Calculated properties

When a 5-layer stack of WSe2 in AbA CaC BcB CaC AbA stacking (sites lettered from the bottom, anions in capitals) is calculated with rev-vdW-DF2 (remark: not checked against measurements), the ΔV (electrostatic potential averaged over atomic sites, layer 2 − layer 1, counted from the bottom) is 62.1 mV, the ΔV (electrostatic potential averaged over atomic sites, layer 3 − layer 2, counted from the bottom) is 52.1 mV, the ΔV (electrostatic potential averaged over atomic sites, layer 4 − layer 3, counted from the bottom) is -52.1 mV and the ΔV (electrostatic potential averaged over atomic sites, layer 5 − layer 4, counted from the bottom) is -62.1 mV.
We ran rev-vdW-DF2 on the AbA BaB AcA CaC stacking configuration of 4-layer MoS2 (stacking sequence read from the bottom up, capital letters denote anions) (remark: not checked against measurements) and found that its ΔV (electrostatic potential averaged over atomic sites, layer 2 − layer 1, counted from the bottom) is 9.0 mV, its ΔV (electrostatic potential averaged over atomic sites, layer 3 − layer 2, counted from the bottom) is -61.8 mV and its ΔV (electrostatic potential averaged over atomic sites, layer 4 − layer 3, counted from the bottom) is -10.2 mV.
We ran rev-vdW-DF2 with spin-orbit coupling on a 5-layer stack of WS2 in AbA BcB AbA BcB CbC stacking (stacking sequence read from the bottom up, capital letters denote anions) (remark: not checked against measurements) and found that its ΔV (electrostatic potential averaged over atomic sites, layer 2 − layer 1, counted from the bottom) is -50.7 mV, its ΔV (electrostatic potential averaged over atomic sites, layer 3 − layer 2, counted from the bottom) is 59.3 mV, its ΔV (electrostatic potential averaged over atomic sites, layer 4 − layer 3, counted from the bottom) is -60.4 mV and its ΔV (electrostatic potential averaged over atomic sites, layer 5 − layer 4, counted from the bottom) is -9.1 mV.